| Compound | Case | Theory | Remark | ΔZPE of the solution energy at the ground-state site, from gas-phase N₂ [eV] |
|---|---|---|---|---|
| one additional N atom incorporated in an amorphous Mo₂C matrix | average over simulation cells | r²SCAN | not checked against measurements; a most stable site has a host atom moved to another place, and a lower one may have been missed; a cell of the glass isn't fully settled; a learned potential made the glass | 0.02 |